compound; space group; functional; magnetic moment [μB per atom]
V₂₇NbS₄₈; C2/m; r2SCAN; 0.58
Ga₂InOs; P4₂nm; r2SCAN+rVV10; 0.00